{"compound": "W2AlC (tungsten aluminum carbide)", "space_group": "P6_3/mmc, hexagonal", "method": "DFT (PBEsol)", "density of states within about 0.2 eV of the Fermi energy [states/eV per atom]": 0.615, "Voigt–Reuss–Hill shear modulus [GPa]": 107.3, "aggregate Young's modulus Y (VRH) [GPa]": 277.2, "stiffness matrix element C11 [GPa]": 328.4, "stiffness matrix element C12 [GPa]": 108.5, "stiffness matrix element C13 [GPa]": 200.0}
{"compound": "NbPt3 intermetallic", "space_group": "Pm-3m, cubic", "system": "uniaxial [001] strain of -0.75%", "method": "SOGGA", "density of states within about 0.2 eV of the Fermi energy [states/eV per atom]": 1.320, "mean Fermi speed [10⁵ m/s]": 2.581, "total energy per atom referenced to zero strain [meV/atom]": 0.618, "applied uniaxial stress (σ > 0 for tension) [GPa]": -1.681}
{"compound": "strontium iron niobate", "space_group": "C2/m, monoclinic", "system": "+2.4% strain along [010], no Poisson relaxation", "method": "r²SCAN+rVV10", "remark": "not the ground state", "largest single-site spin moment (m_max) [Bohr magnetons]": 4.062, "total energy per atom referenced to zero strain [meV/atom]": 6.394, "applied uniaxial stress (σ > 0 for tension) [GPa]": 6.704}
{"compound": "FrK2NbO4", "space_group": "I-42m", "method": "PET-MAD-S 1.6 (machine-learned potential)", "stiffness matrix element C44 [GPa]": 5.28, "polycrystalline Poisson's ratio ν (Hill average)": 0.376, "vL (polycrystal) [km/s]": 3.332, "transverse elastic wave velocity in the polycrystal [km/s]": 1.484, "Debye temperature from elastic constants [K]": 177.5}
{"compound": "Ir5CuAl4 intermetallic", "space_group": "P4/mmm, tetragonal", "system": "biaxial ε∥ = -1%, (001) plane", "method": "r2SCAN meta-GGA", "strain component in the direction normal to (001) [%]": 0.899}
{"compound": "Se2S", "space_group": "P2_1, monoclinic", "system": "biaxial ε∥ = -2.4%, (001) plane", "method": "DD-PBE0", "calculated Eg [eV]": 2.42}
{"compound": "MnPd4Cu intermetallic", "space_group": "P-1, triclinic", "method": "vdW-DF-cx", "density of states within about 0.4 eV of the Fermi energy [states/eV per atom]": 0.766, "largest single-site spin moment (m_max) [Bohr magnetons]": 3.689}
{"compound": "ScPtCuAl intermetallic", "space_group": "F-43m, cubic", "method": "DFT (PBEsol)", "cell volume per atom [Å³ per atom]": 15.1}
{"compound": "Cu2CdSnS3Se", "space_group": "Cm, monoclinic", "system": "Cm-type order, 50% pairs of dissimilar atoms", "method": "r2SCAN meta-GGA", "ΔHf [eV/atom]": -0.43}
{"compound": "Fe3Pd4Si (iron palladium silicide)", "space_group": "I4/mmm, tetragonal", "method": "OFR2", "remark": "not the ground state", "largest single-site spin moment (m_max) [Bohr magnetons]": 2.993}
{"compound": "Mg2Cd3S2Te3", "space_group": "R3m", "method": "HSE06 hybrid DFT", "calculated Eg [eV]": 1.33}
{"compound": "RuCo3", "space_group": "P-6m2", "method": "HSE12s", "net magnetization [μB per atom]": 1.89}